Relaxed structures from a DFT study of interstitial Pt in HfZrO4 (P-1)

They can include metastable forms and reference structures, such as a clean host or a free molecule. Learned potentials proposed many of the starting structures, and made any amorphous part.

A periodic cell (Hf12O48PtZr12, charge +3, atomic moments summing to 0.9 μB), relaxed in r2SCAN with forces of up to 0.32 eV/Å left:
73
Lattice="-6.0065 5.1987 -5.2178 -6.0416 -5.2094 -5.2139 -3.3502 0.0228 10.493" pbc="T T T"
O -8.547 -0.868 -6.964
Zr -10.283 0.224 -6.706
Hf -7.411 -2.414 -6.267
Hf -7.367 2.793 -6.283
O -9.084 1.759 -6.022
O -10.987 -1.276 -5.261
O -6.319 -3.936 -5.076
O -11.39 1.301 -5.089
O -6.227 1.277 -5.128
O -8.129 -1.757 -4.366
O -8.074 3.454 -4.383
Hf -9.845 -2.793 -4.103
Hf -9.802 2.415 -4.121
Zr -6.929 -0.223 -3.681
Zr -11.984 -0.106 -3.675
O -8.662 0.873 -3.423
O -5.334 -1.353 -2.701
O -5.337 3.844 -2.689
O -10.454 -1.33 -2.63
O -5.87 -3.843 -2.466
O -10.981 1.379 -2.499
O -5.831 1.366 -2.483
O -7.627 -0.838 -1.753
O -2.47 -0.844 -1.786
O -12.747 -0.878 -1.667
O -7.617 4.35 -1.71
Zr -9.362 0.228 -1.524
Zr -4.251 0.213 -1.498
Hf -6.479 -2.374 -1.069
Hf -6.451 2.789 -1.076
O -8.215 -3.42 -0.755
Hf -11.337 -2.373 -0.82
O -8.243 1.793 -0.801
O -3.097 1.758 -0.792
O -4.886 -1.262 -0.091
O -9.925 -1.216 0.031
O -10.639 1.24 0.071
O -5.417 1.296 0.146
O -12.315 -1.776 0.908
O -7.185 -1.734 0.873
Hf -9.223 2.394 0.921
O -7.321 3.504 0.86
Hf -8.869 -2.812 1.199
Zr -5.98 -0.242 1.521
Zr -0.912 -0.204 1.546
Zr -11.203 -0.205 1.627
O -7.817 0.908 1.781
O -2.688 0.859 1.831
O -7.75 -4.344 1.881
O -12.94 0.855 1.854
O -4.464 -1.33 2.524
O -9.516 3.817 2.547
O -9.582 -1.355 2.603
O -10.112 1.353 2.734
Pt -7.267 2.621 2.659
O -10.092 -3.845 2.8
O -4.994 1.411 2.778
O -6.806 -0.83 3.445
Zr -3.307 0.222 3.742
Zr -8.576 -4.929 3.806
Zr -8.579 0.129 3.78
Hf -5.687 -2.363 4.125
O -7.373 -3.435 4.452
O -7.206 1.736 4.461
O -4.1 -1.259 5.113
O -9.172 -1.279 5.198
O -9.102 3.937 5.176
O -4.413 1.294 5.426
O -6.336 -1.759 6.083
Hf -8.075 -2.8 6.396
Hf -8.068 2.445 6.397
Zr -5.206 -0.186 6.797
O -6.905 0.878 7.028

A periodic cell (Hf12O48PtZr12, charge +2), relaxed in r2SCAN with forces of up to 0.15 eV/Å left:
73
Lattice="-6.0065 5.1987 -5.2178 -6.0416 -5.2094 -5.2139 -3.3502 0.0228 10.493" pbc="T T T"
O -8.56 -0.854 -7.033
Zr -10.336 0.141 -6.723
Hf -7.438 -2.393 -6.363
O -8.937 1.692 -6.026
O -10.931 -1.294 -5.299
O -6.387 -3.971 -5.175
O -11.334 1.28 -5.123
O -6.165 1.271 -5.039
O -8.119 -1.767 -4.42
O -8.036 3.42 -4.393
Hf -4.981 -2.785 -4.28
Hf -9.84 -2.827 -4.097
Hf -9.82 2.423 -4.106
Zr -12.034 -0.215 -3.672
Zr -6.986 -0.205 -3.693
O -8.686 0.891 -3.422
O -5.453 -1.33 -2.763
O -10.458 -1.354 -2.698
O -5.3 3.847 -2.673
O -5.88 -3.853 -2.528
O -10.976 1.371 -2.463
O -5.816 1.367 -2.464
O -7.674 -0.855 -1.763
O -7.62 4.329 -1.752
O -2.458 -0.891 -1.725
O -12.736 -0.838 -1.732
Zr -14.466 0.24 -1.49
Zr -9.384 0.231 -1.48
Zr -4.294 0.235 -1.496
Hf -6.492 -2.379 -1.09
Hf -6.474 2.801 -1.044
O -8.19 -3.453 -0.791
O -3.089 1.739 -0.826
O -8.2 1.753 -0.759
O -10.009 -1.261 -0.076
O -4.87 -1.292 -0.124
O -5.372 1.269 0.141
O -10.515 1.301 0.189
O -7.183 -1.748 0.829
O -12.29 -1.735 0.889
O -7.192 3.461 0.86
Hf -8.909 -2.792 1.11
Hf -8.89 2.387 1.156
Zr -6 -0.222 1.546
Zr -11.091 -0.228 1.559
Zr -0.913 -0.226 1.557
O -7.765 -4.323 1.815
O -12.934 0.879 1.783
O -7.71 0.86 1.827
O -2.643 0.854 1.801
O -9.567 -1.358 2.531
O -4.407 -1.363 2.528
O -9.503 3.866 2.596
O -10.086 -3.839 2.739
Pt -12.368 2.602 2.669
O -9.926 1.344 2.828
O -4.925 1.364 2.76
O -6.69 -0.872 3.496
Zr -3.348 0.226 3.736
Zr -8.396 0.216 3.759
Hf -5.561 -2.412 4.171
Hf -5.542 2.836 4.16
Hf -10.4 2.8 4.343
O -7.35 -3.4 4.456
O -7.267 1.783 4.481
O -9.217 -1.258 5.104
O -4.048 -1.269 5.189
O -8.993 3.981 5.241
O -4.454 1.303 5.363
O -6.439 -1.694 6.097
Hf -7.945 2.402 6.428
Zr -5.046 -0.132 6.787
O -6.824 0.859 7.093

A periodic cell (Hf12O48PtZr12, charge +1, atomic moments summing to 0.9 μB), relaxed in r2SCAN with forces of up to 0.20 eV/Å left:
73
Lattice="-6.0065 5.1987 -5.2178 -6.0416 -5.2094 -5.2139 -3.3502 0.0228 10.493" pbc="T T T"
O -8.565 -0.89 -7.004
Zr -10.277 0.2 -6.717
Hf -7.381 -2.406 -6.325
Hf -7.357 2.765 -6.288
O -9.087 1.721 -6.003
O -10.911 -1.296 -5.321
O -6.233 -3.948 -5.15
O -6.252 1.239 -5.105
O -11.414 1.261 -5.076
O -8.081 -1.78 -4.409
O -8.076 3.421 -4.374
Hf -9.817 -2.83 -4.131
Hf -9.788 2.36 -4.095
Zr -12.04 -0.268 -3.708
Zr -6.895 -0.248 -3.711
O -8.611 0.828 -3.43
O -10.468 -1.381 -2.719
O -5.302 -1.393 -2.723
O -5.308 3.826 -2.732
O -5.858 -3.861 -2.502
O -5.815 1.331 -2.487
O -10.823 1.327 -2.423
O -12.798 -0.86 -1.799
O -7.59 -0.881 -1.78
O -2.502 -0.894 -1.77
O -7.576 4.35 -1.746
Zr -14.564 0.142 -1.5
Zr -9.309 0.192 -1.497
Zr -4.235 0.194 -1.505
Hf -6.461 -2.416 -1.092
Hf -6.441 2.789 -1.082
O -8.254 -3.398 -0.832
O -3.046 1.73 -0.821
O -8.173 1.751 -0.783
O -10.096 -1.279 -0.127
O -4.915 -1.311 -0.061
O -5.344 1.25 0.117
O -10.422 1.279 0.204
O -12.36 -1.755 0.831
O -7.303 -1.703 0.771
O -7.113 3.355 0.866
Hf -9.174 -2.783 0.993
Hf -8.85 2.361 1.176
Zr -0.882 -0.233 1.513
O -7.991 -4.586 1.599
Zr -11.211 -0.202 1.564
Zr -5.959 -0.197 1.558
O -7.735 0.81 1.832
O -2.62 0.849 1.783
O -12.908 0.894 1.867
Pt -7.156 -2.834 2.533
O -9.679 -1.332 2.495
O -4.376 -1.355 2.57
O -9.564 3.806 2.585
O -10.143 -3.855 2.737
O -4.931 1.347 2.713
O -10.054 1.344 2.79
O -6.676 -0.833 3.549
Zr -3.309 0.225 3.713
Zr -8.49 0.21 3.751
Hf -5.622 2.816 4.104
Hf -5.353 -2.389 4.33
O -7.336 1.773 4.413
O -7.148 -3.582 4.502
O -9.108 -1.304 5.128
O -3.897 -1.243 5.217
O -9.132 3.921 5.16
O -4.579 1.257 5.3
O -6.283 -1.768 6.097
Hf -8.052 -2.809 6.352
Hf -8.033 2.383 6.357
Zr -5.136 -0.22 6.809
O -6.879 0.854 7.049

A periodic cell (Hf12O48PtZr12, charge +1, atomic moments summing to 0.9 μB), relaxed in r2SCAN with forces of up to 0.13 eV/Å left:
73
Lattice="-6.0065 5.1987 -5.2178 -6.0416 -5.2094 -5.2139 -3.3502 0.0228 10.493" pbc="T T T"
O -8.557 -0.858 -7.042
Zr -10.311 0.174 -6.729
Hf -7.428 -2.389 -6.363
Hf -7.103 2.772 -6.136
O -8.913 1.599 -5.889
O -10.927 -1.279 -5.299
O -6.375 -3.959 -5.172
O -11.357 1.286 -5.115
O -6.165 1.271 -5.034
O -8.121 -1.753 -4.416
O -8.041 3.426 -4.365
Hf -9.836 -2.817 -4.097
Hf -9.816 2.392 -4.097
Zr -12.037 -0.216 -3.67
Zr -6.978 -0.203 -3.684
O -8.664 0.9 -3.358
O -5.45 -1.325 -2.763
O -10.458 -1.352 -2.693
O -5.301 3.839 -2.671
O -5.886 -3.848 -2.523
O -10.974 1.366 -2.467
O -5.812 1.366 -2.458
O -7.672 -0.859 -1.751
O -12.744 -0.848 -1.73
O -2.413 -0.816 -1.679
O -7.612 4.339 -1.745
Zr -14.483 0.232 -1.489
Zr -9.382 0.235 -1.464
Zr -4.261 0.228 -1.491
Hf -6.485 -2.38 -1.09
Hf -6.462 2.807 -1.046
O -8.196 -3.447 -0.795
O -8.191 1.757 -0.753
O -3.093 1.771 -0.818
O -10.019 -1.265 -0.073
O -4.865 -1.296 -0.119
O -5.362 1.274 0.139
O -10.517 1.305 0.184
O -7.192 -1.747 0.821
O -12.286 -1.767 0.884
O -7.185 3.456 0.863
Hf -8.921 -2.798 1.112
Hf -8.897 2.391 1.156
Zr -6.001 -0.225 1.53
Zr -11.123 -0.22 1.554
Zr -0.896 -0.218 1.557
O -12.992 0.794 1.723
O -7.77 -4.33 1.812
O -7.712 0.868 1.816
O -2.637 0.861 1.798
O -9.572 -1.356 2.524
O -4.408 -1.355 2.531
O -9.499 3.86 2.591
O -10.083 -3.832 2.739
Pt -12.36 2.583 2.659
O -9.931 1.339 2.829
O -4.925 1.363 2.758
O -6.716 -0.885 3.427
Zr -8.405 0.215 3.749
Zr -3.345 0.227 3.736
Hf -5.566 -2.381 4.161
Hf -5.546 2.827 4.162
O -7.344 -3.408 4.429
O -7.263 1.765 4.479
O -9.218 -1.257 5.1
O -4.023 -1.276 5.181
O -9.008 3.973 5.239
O -4.456 1.288 5.365
O -6.46 -1.595 5.959
Hf -8.281 -2.754 6.205
Hf -7.954 2.399 6.43
Zr -5.072 -0.167 6.792
O -6.826 0.868 7.105

A periodic cell (Hf12O48PtZr12), relaxed in r2SCAN with forces of up to 0.15 eV/Å left:
73
Lattice="-6.0065 5.1987 -5.2178 -6.0416 -5.2094 -5.2139 -3.3502 0.0228 10.493" pbc="T T T"
O -8.561 -0.834 -7.027
Zr -10.282 0.241 -6.676
Hf -7.421 -2.39 -6.324
Hf -7.362 2.805 -6.271
O -9.057 1.724 -5.961
O -10.941 -1.258 -5.281
O -6.474 -3.849 -5.172
O -11.39 1.291 -5.064
O -6.266 1.278 -5.062
O -8.173 -1.713 -4.424
O -8.092 3.478 -4.402
Hf -9.861 -2.805 -4.113
Hf -9.821 2.399 -4.092
Hf -4.689 2.261 -4.048
Zr -12.054 -0.222 -3.663
Zr -6.957 -0.236 -3.675
O -8.666 0.892 -3.38
O -5.383 -1.402 -2.714
O -10.475 -1.348 -2.68
O -5.417 3.704 -2.613
O -10.983 1.362 -2.454
O -5.851 -3.867 -2.448
O -5.845 1.271 -2.446
O -12.794 -0.872 -1.761
O -7.671 -0.88 -1.76
O -2.514 -0.903 -1.791
O -7.654 4.342 -1.752
Zr -9.393 0.233 -1.477
Zr -4.252 0.178 -1.483
Hf -6.495 -2.387 -1.056
Hf -6.48 2.794 -1.037
O -8.217 -3.443 -0.79
O -8.204 1.749 -0.773
O -3.123 1.772 -0.845
O -10.022 -1.26 -0.07
O -4.913 -1.283 -0.087
O -5.392 1.283 0.147
O -10.508 1.299 0.161
O -7.233 -1.741 0.853
Pt -13.574 -0.214 0.855
O -7.212 3.461 0.85
O -12.162 -1.994 0.999
Hf -8.972 -2.808 1.097
Hf -8.932 2.414 1.126
Zr -6.052 -0.203 1.541
Zr -11.025 -0.189 1.622
Zr -0.905 -0.184 1.56
O -7.803 -4.335 1.776
O -7.79 0.875 1.824
O -2.648 0.897 1.806
O -12.679 1.171 1.983
O -4.454 -1.343 2.521
O -9.58 3.864 2.543
O -9.536 -1.346 2.57
O -10.143 -3.811 2.706
O -4.956 1.384 2.748
O -10.032 1.37 2.815
O -6.702 -0.766 3.479
Zr -8.541 -4.892 3.668
Zr -3.366 0.228 3.727
Zr -8.458 0.242 3.785
Hf -5.608 -2.355 4.155
Hf -5.569 2.809 4.179
O -7.432 -3.238 4.275
O -7.314 1.789 4.486
O -4.017 -1.276 5.147
O -9.191 -1.23 5.171
O -9.087 3.943 5.164
O -4.477 1.256 5.332
O -6.378 -1.703 6.017
Hf -8.131 -2.774 6.277
Zr -5.154 -0.237 6.757
O -6.927 0.765 7.062

A periodic cell (Hf12O48PtZr12, charge -1, atomic moments summing to 0.9 μB), relaxed in r2SCAN with forces of up to 0.19 eV/Å left:
73
Lattice="-6.0065 5.1987 -5.2178 -6.0416 -5.2094 -5.2139 -3.3502 0.0228 10.493" pbc="T T T"
O -8.503 -0.862 -6.997
Zr -10.256 0.237 -6.712
Hf -7.335 -2.372 -6.297
Hf -7.316 2.853 -6.345
O -8.992 1.755 -6.035
O -10.742 -1.328 -5.262
O -6.256 -3.912 -5.122
O -6.227 1.317 -5.11
O -11.198 1.328 -5.035
O -8.081 3.56 -4.539
O -8.038 -1.734 -4.358
Hf -9.791 -2.783 -4.089
Hf -9.731 2.442 -4.127
Zr -12.008 -0.209 -3.659
Zr -6.884 -0.155 -3.704
O -8.595 0.953 -3.385
O -5.298 -1.25 -2.751
O -10.407 -1.327 -2.656
O -5.291 3.916 -2.731
O -5.719 -3.687 -2.561
O -5.767 1.443 -2.486
O -10.908 1.388 -2.439
O -7.885 3.918 -2.047
O -2.492 -0.851 -1.844
O -7.56 -0.726 -1.769
O -12.741 -0.815 -1.727
Zr -14.491 0.268 -1.472
Zr -9.342 0.279 -1.462
Zr -4.207 0.281 -1.52
Hf -6.453 -2.262 -1.114
O -8.454 -3.094 -0.964
Hf -11.575 -2.332 -1.044
Hf -6.416 2.883 -0.998
Pt -7.163 -4.835 -0.781
O -2.983 1.752 -0.782
O -8.122 1.717 -0.693
O -4.881 -1.226 -0.134
O -10.042 -1.196 -0.041
O -5.319 1.296 0.122
O -10.494 1.323 0.16
O -7.195 -1.739 0.81
O -12.33 -1.705 0.861
O -7.093 3.32 0.994
Hf -8.949 -2.759 1.098
Hf -8.895 2.402 1.134
Zr -6.046 -0.18 1.493
Zr -0.879 -0.209 1.519
Zr -11.148 -0.173 1.577
O -7.793 0.825 1.823
O -12.85 0.919 1.841
O -2.62 0.856 1.808
O -7.738 -4.234 1.874
O -9.549 -1.335 2.54
O -4.504 -1.321 2.466
O -9.521 3.902 2.519
O -4.987 1.408 2.711
O -10.075 -3.81 2.759
O -10.03 1.397 2.767
O -6.719 -0.827 3.472
Zr -3.503 0.19 3.648
Zr -8.445 0.261 3.757
Hf -5.58 -2.375 4.166
O -7.267 1.8 4.438
O -7.288 -3.421 4.465
O -4.013 -1.276 5.125
O -9.11 -1.228 5.147
O -9.083 3.97 5.148
O -4.493 1.301 5.356
O -6.311 -1.693 6.066
Hf -8.025 -2.749 6.346
Hf -8.013 2.454 6.353
Zr -5.12 -0.177 6.762
O -6.836 0.941 7.047

A periodic cell (Hf12O48PtZr12, charge -2), relaxed in r2SCAN with forces of up to 0.28 eV/Å left:
73
Lattice="-6.0065 5.1987 -5.2178 -6.0416 -5.2094 -5.2139 -3.3502 0.0228 10.493" pbc="T T T"
O -8.526 -0.845 -6.985
Zr -10.278 0.238 -6.714
Hf -7.356 -2.367 -6.3
Hf -7.381 2.802 -6.307
O -9.08 1.741 -5.998
O -10.892 -1.275 -5.323
O -6.319 -3.94 -5.11
O -11.396 1.282 -5.084
O -6.296 1.296 -5.071
O -8.12 -1.729 -4.394
O -8.116 3.49 -4.419
Hf -9.854 -2.77 -4.112
Hf -9.823 2.422 -4.121
Zr -6.95 -0.2 -3.659
Zr -12.087 -0.232 -3.58
O -8.634 0.905 -3.393
O -5.345 -1.362 -2.706
O -10.451 -1.3 -2.699
O -5.315 3.886 -2.737
O -5.863 -3.84 -2.486
O -5.817 1.372 -2.483
O -10.837 1.541 -2.524
O -7.668 4.336 -1.875
O -2.534 -0.862 -1.775
O -7.647 -0.869 -1.741
Zr -14.633 0.131 -1.549
Zr -4.238 0.237 -1.487
Zr -9.407 0.251 -1.427
Hf -6.459 2.878 -1.124
Hf -6.475 -2.382 -1.045
Hf -11.685 -2.259 -1.007
Pt -12.289 0.423 -0.757
O -8.099 1.75 -0.774
O -3.05 1.771 -0.815
O -8.161 -3.469 -0.747
O -4.902 -1.255 -0.101
O -9.881 -1.323 -0.007
O -5.368 1.319 0.131
O -10.27 1.36 0.277
O -7.238 3.67 0.581
O -7.18 -1.742 0.888
O -12.294 -1.876 1.015
Hf -8.949 -2.785 1.151
Hf -8.778 2.494 1.171
Zr -6.023 -0.157 1.538
Zr -0.918 -0.198 1.499
Zr -11.132 -0.2 1.567
O -7.803 -4.345 1.845
O -2.624 0.933 1.791
O -7.727 0.932 1.862
O -12.877 0.972 1.896
O -4.435 -1.238 2.486
O -9.703 3.889 2.488
O -9.546 -1.332 2.588
O -10.155 -3.813 2.746
O -4.913 1.448 2.75
O -10.03 1.386 2.843
O -7.179 3.64 2.98
O -6.695 -0.727 3.471
Zr -3.364 0.299 3.719
Zr -8.487 0.273 3.794
Hf -5.587 -2.247 4.143
O -7.617 -3.059 4.279
O -7.262 1.675 4.59
O -4.024 -1.202 5.107
O -9.155 3.905 5.147
O -9.192 -1.192 5.21
O -4.469 1.316 5.363
O -6.346 -1.724 6.055
Hf -8.09 -2.761 6.334
Hf -8.044 2.393 6.383
Zr -5.187 -0.161 6.731
O -6.932 0.833 7.087

A periodic cell (Hf12O48PtZr12, charge +2), relaxed in r2SCAN with forces of up to 0.16 eV/Å left:
73
Lattice="-6.0065 5.1987 -5.2178 -6.0416 -5.2094 -5.2139 -3.3502 0.0228 10.493" pbc="T T T"
O -8.468 -0.869 -6.977
Zr -10.173 0.22 -6.714
Hf -7.337 -2.406 -6.301
Hf -7.317 2.841 -6.308
O -9.042 1.787 -5.988
O -10.994 -1.254 -5.365
O -6.284 -3.893 -5.067
O -6.229 1.307 -5.107
O -11.29 1.297 -5.018
O -8.216 -1.684 -4.377
O -8.024 3.481 -4.365
Hf -9.718 2.408 -4.043
Zr -12.111 -0.178 -3.669
Zr -6.822 -0.127 -3.683
O -8.599 0.864 -3.376
O -10.578 -1.304 -2.737
O -5.271 -1.329 -2.657
O -5.301 3.857 -2.725
Pt -8.139 -2.579 -2.583
O -5.819 1.377 -2.518
O -5.7 -3.852 -2.428
O -10.943 1.395 -2.444
O -2.464 -0.823 -1.771
O -7.643 4.389 -1.792
O -7.579 -0.854 -1.697
O -12.797 -0.823 -1.736
Zr -14.509 0.257 -1.458
Zr -9.42 0.262 -1.474
Zr -4.196 0.253 -1.53
Hf -6.525 2.844 -1.126
Hf -6.171 -2.396 -0.906
O -8.063 -3.472 -0.788
O -8.22 1.772 -0.804
O -3.085 1.813 -0.802
O -9.995 -1.263 -0.098
O -4.763 -1.211 -0.011
O -5.473 1.264 0.06
O -10.501 1.297 0.161
O -7.201 3.464 0.82
O -7.151 -1.76 0.852
O -12.307 -1.721 0.853
Hf -4.065 2.45 0.955
Hf -8.941 -2.75 1.136
Hf -8.926 2.411 1.14
Zr -0.816 -0.209 1.523
Zr -11.126 -0.192 1.569
Zr -6.041 -0.2 1.579
O -2.658 0.907 1.746
O -7.81 -4.288 1.813
O -12.838 0.888 1.847
O -7.772 0.877 1.821
O -9.542 3.883 2.541
O -9.535 -1.335 2.552
O -4.417 -1.324 2.568
O -4.965 1.382 2.706
O -10.094 -3.798 2.776
O -10.052 1.392 2.783
O -6.736 -0.836 3.492
Zr -3.415 0.18 3.732
Zr -8.474 0.254 3.759
Hf -5.576 2.857 4.148
Hf -5.594 -2.37 4.196
O -7.277 1.788 4.442
O -7.321 -3.413 4.476
O -4.007 -1.254 5.157
O -9.172 -1.244 5.211
O -9.092 3.977 5.163
O -4.415 1.319 5.331
O -6.31 -1.712 6.1
Hf -7.993 2.445 6.346
Hf -8.011 -2.781 6.394
Zr -5.114 -0.178 6.783
O -6.85 0.912 7.05

A periodic cell (Hf12O48PtZr12, charge +3, atomic moments summing to 0.9 μB), relaxed in r2SCAN with forces of up to 0.24 eV/Å left:
73
Lattice="-6.0065 5.1987 -5.2178 -6.0416 -5.2094 -5.2139 -3.3502 0.0228 10.493" pbc="T T T"
O -8.495 -0.843 -6.951
Zr -10.193 0.225 -6.719
Hf -7.331 -2.405 -6.318
Hf -7.324 2.839 -6.316
O -9.061 1.794 -6.003
O -10.985 -1.255 -5.348
O -6.295 -3.899 -5.097
O -6.228 1.316 -5.119
O -11.299 1.298 -5.036
O -8.196 -1.696 -4.382
O -8.027 3.476 -4.374
Hf -9.713 2.401 -4.047
Zr -12.092 -0.182 -3.664
Zr -6.82 -0.092 -3.701
Zr -6.823 4.97 -3.726
O -8.593 0.868 -3.367
O -10.401 -1.373 -2.698
O -5.288 -1.315 -2.657
O -5.308 3.883 -2.723
Pt -8.139 -2.579 -2.581
O -5.879 -3.783 -2.467
O -5.818 1.393 -2.527
O -10.935 1.37 -2.447
O -12.709 -0.819 -1.753
O -2.461 -0.82 -1.779
O -7.649 4.384 -1.802
O -7.584 -0.866 -1.699
Zr -4.199 0.242 -1.551
Zr -14.486 0.241 -1.469
Zr -9.421 0.282 -1.443
Hf -6.53 2.851 -1.122
O -8.082 -3.462 -0.781
Hf -6.177 -2.357 -0.847
O -8.216 1.776 -0.796
O -3.082 1.81 -0.829
O -9.983 -1.258 -0.068
O -4.762 -1.203 0.004
O -5.475 1.256 0.045
O -10.513 1.3 0.17
O -7.182 3.457 0.834
O -7.155 -1.757 0.879
O -12.302 -1.719 0.868
Hf -4.06 2.411 0.896
Hf -8.919 2.413 1.147
Hf -8.948 -2.752 1.153
Zr -11.149 -0.176 1.579
Zr -6.038 -0.189 1.6
O -2.653 0.919 1.749
O -7.782 -4.313 1.786
O -7.775 0.873 1.828
O -12.926 0.884 1.863
O -9.529 3.882 2.545
O -9.566 -1.328 2.56
O -4.418 -1.34 2.576
O -4.948 1.369 2.706
O -10.062 -3.806 2.768
O -10.064 1.392 2.779
O -6.736 -0.833 3.501
Zr -3.417 0.144 3.75
Zr -8.471 0.26 3.759
Hf -5.598 -2.377 4.198
Hf -5.554 2.83 4.181
O -7.272 1.796 4.443
O -7.326 -3.415 4.461
O -4.009 -1.263 5.168
O -9.173 -1.238 5.205
O -9.08 3.975 5.154
O -4.414 1.314 5.337
O -6.315 -1.72 6.099
Hf -7.989 2.453 6.344
Hf -8.032 -2.754 6.362
Zr -5.116 -0.184 6.783
O -6.851 0.909 7.042

A periodic cell (Hf12O48PtZr12, charge +2), relaxed in r2SCAN with forces of up to 0.22 eV/Å left:
73
Lattice="-6.0065 5.1987 -5.2178 -6.0416 -5.2094 -5.2139 -3.3502 0.0228 10.493" pbc="T T T"
O -8.481 -0.849 -6.971
Zr -10.212 0.225 -6.729
Hf -7.33 -2.386 -6.291
Hf -7.316 2.778 -6.287
O -9.107 1.787 -6.007
O -10.789 -1.243 -5.214
O -6.239 -3.92 -5.093
O -11.485 1.24 -5.136
O -6.263 1.287 -5.048
O -8.192 3.503 -4.371
O -8.034 -1.751 -4.347
Hf -10.082 2.424 -4.244
Hf -9.73 -2.82 -4.027
Zr -6.837 -0.244 -3.679
Zr -12.058 -0.225 -3.62
O -8.678 0.867 -3.457
O -5.313 -1.372 -2.709
O -10.436 -1.352 -2.634
Pt -8.107 2.59 -2.573
O -5.248 3.855 -2.646
O -5.831 -3.851 -2.5
O -10.98 1.354 -2.49
O -5.67 1.328 -2.407
O -7.656 -0.846 -1.778
O -12.754 -0.865 -1.711
O -2.436 -0.883 -1.75
O -7.56 4.318 -1.695
Zr -9.43 0.145 -1.461
Zr -4.143 0.202 -1.481
Zr -14.489 0.225 -1.441
Hf -6.534 -2.383 -1.106
Hf -6.152 2.787 -0.893
O -8.227 -3.459 -0.786
O -8.034 1.693 -0.771
O -3.014 1.768 -0.76
O -4.963 -1.273 -0.132
O -10.025 -1.283 -0.042
O -10.433 1.29 0.132
O -5.262 1.283 0.214
O -7.212 -1.759 0.839
O -12.328 -1.741 0.903
O -7.128 3.425 0.864
Hf -8.917 2.429 1.147
Hf -8.934 -2.817 1.156
Zr -0.791 -0.14 1.543
Zr -11.133 -0.205 1.582
Zr -6.083 -0.192 1.561
O -7.782 -4.349 1.84
O -7.786 0.895 1.831
O -12.869 0.884 1.853
O -2.567 0.851 1.858
O -4.552 -1.317 2.489
O -9.554 -1.343 2.558
O -9.51 3.846 2.562
O -10.062 -3.836 2.8
O -10.072 1.381 2.792
O -4.91 1.378 2.792
O -6.767 -0.838 3.493
Zr -8.479 0.242 3.777
Zr -3.388 0.25 3.758
Hf -5.59 -2.367 4.167
Hf -5.572 2.813 4.213
O -7.287 -3.44 4.458
O -7.299 1.769 4.489
O -3.961 -1.281 5.129
O -9.105 -1.248 5.179
O -9.148 3.94 5.224
O -4.469 1.28 5.393
O -6.276 -1.738 6.085
Hf -8.003 -2.782 6.36
Hf -7.985 2.398 6.407
Zr -5.097 -0.209 6.796
O -6.81 0.867 7.079

A periodic cell (Hf12O48PtZr12, charge +1, atomic moments summing to 0.9 μB), relaxed in r2SCAN with forces of up to 0.17 eV/Å left:
73
Lattice="-6.0065 5.1987 -5.2178 -6.0416 -5.2094 -5.2139 -3.3502 0.0228 10.493" pbc="T T T"
O -8.479 -0.823 -6.968
Zr -10.27 0.209 -6.703
Hf -7.393 -2.389 -6.287
Hf -7.404 2.789 -6.291
O -9.095 1.721 -5.983
O -10.906 -1.282 -5.301
O -6.327 -3.924 -5.156
O -11.414 1.262 -5.087
O -6.258 1.255 -5.085
O -8.121 -1.76 -4.384
O -8.128 3.436 -4.391
Hf -9.847 -2.824 -4.112
Hf -9.838 2.372 -4.102
Zr -12.047 -0.222 -3.676
Zr -6.94 -0.225 -3.683
O -8.676 0.858 -3.393
O -10.498 -1.359 -2.662
O -5.355 -1.374 -2.706
O -5.289 3.848 -2.738
O -5.832 -3.871 -2.517
O -5.831 1.353 -2.479
O -10.987 1.322 -2.436
O -12.927 -1.023 -1.852
O -7.639 -0.874 -1.76
O -2.514 -0.875 -1.804
O -7.604 4.325 -1.803
Zr -9.351 0.224 -1.464
Zr -4.247 0.204 -1.491
Hf -6.476 -2.4 -1.073
Hf -6.437 2.82 -1.08
O -8.2 -3.462 -0.807
O -8.142 1.746 -0.787
O -3.079 1.764 -0.824
O -9.991 -1.278 -0.05
O -4.905 -1.291 -0.099
O -5.374 1.275 0.137
Pt -12.926 -0.194 0.166
O -10.403 1.321 0.191
O -7.216 -1.751 0.83
O -7.194 3.5 0.788
O -12.198 -1.94 1.038
Hf -8.948 -2.803 1.08
Hf -8.868 2.418 1.107
Zr -6.031 -0.23 1.532
Zr -0.917 -0.23 1.491
Zr -10.923 -0.153 1.708
O -7.815 -4.332 1.801
O -7.749 0.879 1.849
O -2.642 0.854 1.776
O -12.78 1.021 1.964
O -4.449 -1.374 2.515
O -9.633 3.867 2.468
O -9.477 -1.371 2.596
O -10.192 -3.797 2.694
O -4.926 1.352 2.745
O -9.992 1.379 2.827
O -6.717 -0.869 3.479
Zr -8.734 -4.984 3.564
Zr -3.33 0.203 3.708
Zr -8.413 0.231 3.811
Hf -5.56 -2.39 4.165
Hf -5.513 2.763 4.173
O -7.336 -3.479 4.422
O -7.256 1.757 4.506
O -4.019 -1.275 5.111
O -9.23 3.921 5.107
O -9.143 -1.269 5.19
O -4.469 1.259 5.318
O -6.371 -1.75 6.032
Hf -8.116 -2.774 6.356
Hf -8.057 2.362 6.388
Zr -5.218 -0.227 6.707
O -6.948 0.808 7.042
